Calculated properties

1. ligand-exchange pathway from PtH(CH3)(CO)2 + SiH4 to PtH2(CO)2 + SiH3CH3 in the gas phase: ωB97M-V//ωB97X-D3(BJ) (remark: not checked against measurements; DFT didn't confirm the whole path) singlet TS enthalpy at 298 K with respect to the isolated reactants (step 1 of 2) 66.0 kJ/mol
2. vapor-phase conversion of IrCl3 into IrH(SiHCl2)Cl3 via SiH2Cl2 oxidative addition: PW6B95-D3(BJ)//ωB97X-D3(BJ) (remark: the same calculation in ωB97M-V missed its lab check on activation energies; strong spin-orbit coupling is left out) enthalpy change from the isolated reactants to the transition state of step 2 of 2 on the S = 1 surface at 298 K -66.1 kJ/mol
3. gas-phase ligand-exchange reaction Rh(hfac)(CO)2 + AlCl3 → RhCl(CO)2 + Al(hfac)Cl2, hfac: hexafluoroacetylacetonate: r²SCAN-D4//ωB97X-D3(BJ) (remark: not checked against measurements) singlet TS enthalpy at 298 K with respect to the isolated reactants (step 2 of 2) -85.8 kJ/mol
4. ligand-exchange pathway from ReF6 + BCl3 to ReClF5 + BCl2F in the gas phase: r²SCAN-D4//ωB97X-D3(BJ) (remark: not checked against measurements; strong spin-orbit coupling is left out) transition-state enthalpy at 298 K relative to the separated reactants, doublet path, step 2 of 2 47.3 kJ/mol
5. gas-phase conversion of PtF5I to PtF4I2 via protonolysis by HI with release of HF: PBE0-D3(BJ)//ωB97X-D3(BJ) (remark: the same calculation in ωB97M-V missed its lab check on activation energies; a lower saddle may exist; one step's saddle wasn't found in DFT; strong spin-orbit coupling is left out) enthalpy change from the isolated reactants to the transition state of step 2 of 2 on the S = 1 surface at 298 K -139.1 kJ/mol
6. gas-phase silyl group transfer between In(CH3)3 and Si2Cl6 producing In(SiCl3)(CH3)2 and SiCl3CH3: r²SCAN-D4//ωB97X-D3(BJ) (remark: not checked against measurements; a lower saddle may exist) singlet TS enthalpy at 298 K with respect to the isolated reactants (step 1 of 2) 83.1 kJ/mol
7. gas-phase oxidative addition Rh(MeCp) + CH4 → RhH(MeCp)(CH3): CCSD(T)//ωB97X-D3(BJ) (remark: the same calculation in ωB97M-V missed its lab check on activation energies; its basis overbinds saddles with such heavy atoms, so the barrier is probably too low) singlet TS enthalpy at 298 K with respect to the isolated reactants (step 2 of 2) -21.2 kJ/mol
8. ligand-exchange pathway from Ir(CH3)F5 + Al(CH3)3 to Ir(CH3)2F4 + Al(CH3)2F in the gas phase: PBE0-D3(BJ)//ωB97X-D3(BJ) (remark: not checked against measurements; DFT didn't confirm the whole path; strong spin-orbit coupling is left out) transition-state enthalpy (298 K, quartet, step 2 of 2) relative to infinitely separated reactants -259.5 kJ/mol
9. vapor-phase conversion of NiCl2 into Ni(NH2)2Cl2 via N2H4 oxidative addition: PBE0-D3(BJ)//ωB97X-D3(BJ) (remark: the same calculation in ωB97M-V missed its lab check on activation energies; spin-contaminated) enthalpy change from the isolated reactants to the transition state of step 2 of 2 on the S = 1 surface at 298 K 82.4 kJ/mol
10. the gas-phase ligand exchange IrF6 + Ga(CH3)3 → Ir(CH3)F5 + Ga(CH3)2F: ωB97M-V//ωB97X-D3(BJ) (remark: not checked against measurements; DFT didn't confirm the whole path; strong spin-orbit coupling is left out) transition-state enthalpy (298 K, quartet, step 2 of 2) relative to infinitely separated reactants -123.6 kJ/mol
11. gas-phase ligand exchange TaH3Cp2 + Zn(C2H5)2 → TaH2(C2H5)Cp2 + ZnH(C2H5): ωB97M-V//ωB97X-D3(BJ) (remark: not checked against measurements; part of the path wasn't followed, so the barrier may be higher) Δ‡H at 298 K referenced to the separated reactants (singlet reaction path) 86.5 kJ/mol
12. ligand-exchange pathway from MoOF4 + SiH2I2 to MoOF3I + SiH2FI in the gas phase: CCSD(T)//ωB97X-D3(BJ) (remark: not checked against measurements; part of the path wasn't followed, so the barrier may be higher; its basis overbinds saddles with such heavy atoms, so the barrier is probably too low) Δ‡H at 298 K referenced to the separated reactants (singlet reaction path) 35.9 kJ/mol
13. ligand-exchange pathway from MoO2I2 + BCl3 to MoO2ClI + BCl2I in the gas phase: PBE0-D3(BJ)//ωB97X-D3(BJ) (remark: not checked against measurements; a lower saddle may exist) singlet TS enthalpy at 298 K with respect to the isolated reactants (step 2 of 2) 57.5 kJ/mol
14. gas-phase conversion of Ta(OH)3Br2 to Ta(OH)4Br via protonolysis by H2O with release of HBr: PBE0-D3(BJ)//ωB97X-D3(BJ) (remark: the same calculation in ωB97M-V missed its lab check on activation energies) singlet TS enthalpy at 298 K with respect to the isolated reactants (step 2 of 2) -24.4 kJ/mol
15. gas-phase protolysis Ni(Me-amd)2 + HI → Ni(Me-amd)I + HMe-amd, HMe-amd: N,N'-dimethylacetamidine, Me-amd: N,N'-dimethylacetamidinate: r²SCAN-D4//ωB97X-D3(BJ) (remark: the same calculation in ωB97M-V missed its lab check on activation energies; spin-contaminated) singlet TS enthalpy at 298 K with respect to the isolated reactants (step 2 of 2) -77.9 kJ/mol
16. gas-phase silyl group transfer between Pt(CH3)2(CO)2 and Si2H6 producing Pt(SiH3)(CH3)(CO)2 and SiH3CH3: ωB97M-V//ωB97X-D3(BJ) (remark: not checked against measurements; a far lower saddle may exist) singlet TS enthalpy at 298 K with respect to the isolated reactants (step 1 of 2) 82.5 kJ/mol